NbMo3Co3 (P-6m2, hexagonal)
functional: DFT (LDA)
remark: doubtful: it includes the strain energy of another functional's geometry
energy of mixing from Mo4Co3 and Nb4Co3 in the P6/mmm structure: -28.08 meV/atom